Within r2SCAN, Pd6Tl2B (#225) is found to have a formation energy of -0.31 eV/atom.